| Compound | Space group | Case | Method | Remark | Result |
|---|---|---|---|---|---|
| MoGaO₃ | C2/c, No. 15 | - | r2SCAN | not the ground state; doubtful | orientationally averaged effective hole mass (harmonic average) 4.636 mₑ |
| WMo₄S₄Se₆ | Cm, No. 8 | - | rVV10 | - | orientationally averaged effective hole mass (harmonic average) 0.884 mₑ; G_VRH 32.21 GPa; Young's modulus (Voigt–Reuss–Hill average) 79.88 GPa; ν_VRH 0.240 |
| Li₃Hg₂In₃Se₆S₂ | P1, No. 1 | - | HISS | - | orientationally averaged effective hole mass (harmonic average) 0.480 mₑ; energy of mixing ΔE_mix (reference states: Li₃Hg₂In₃Se₈ and Li₃Hg₂In₃S₈, both in space group P4̄) 2.396 meV per atom |
| Cd₆MgZnS₆Se₂ | Fmm2, No. 42 | - | r2SCAN | - | orientationally averaged effective hole mass (harmonic average) 0.393 mₑ; energy of mixing ΔE_mix (reference states: Cd₃ZnS₃Se and Cd₃MgS₃Se, both in space group Pmm2) -0.321 meV per atom |
| CaMo₂O₆ | C2/m, No. 12 | - | r2SCAN | - | orientationally averaged effective hole mass (harmonic average) 2.134 mₑ; largest atomic spin magnetic moment 0.842 Bohr magnetons |
| TlCuBiCl₆ | C2, No. 5 | - | GAM | - | orientationally averaged effective hole mass (harmonic average) 1.666 mₑ; largest atomic spin magnetic moment 0.454 Bohr magnetons |
| Bi4SSe5 | Cm | - | GLLB-SC | - | orientationally averaged effective hole mass (harmonic average) 0.537 mₑ |
| In₃GaSb₂As₂ | Amm2, No. 38 | - | HSE06 | - | orientationally averaged effective hole mass (harmonic average) 0.126 mₑ; energy of mixing ΔE_mix (reference states: In₃GaAs₄ and In₃GaSb₄, both in space group Amm2) 3.505 meV per atom |
| YTaN₂O | Pmc2₁, No. 26 | - | rMGGAC | - | orientationally averaged effective hole mass (harmonic average) 0.927 mₑ |
| In2SiS2Se | P-1 | sheet, 2 layers | r²SCAN+rVV10 | - | orientationally averaged effective hole mass (harmonic average) 0.842 mₑ |
| HfPt₄S₄Se₆ | Cm, No. 8 | - | r²SCAN+D3(BJ)-ATM+SOC | - | orientationally averaged effective hole mass (harmonic average) 0.610 mₑ |
| Rb₂CaCl₂I₂ | I4/mmm, No. 139 | - | OFR2 | - | orientationally averaged effective hole mass (harmonic average) 1.434 mₑ |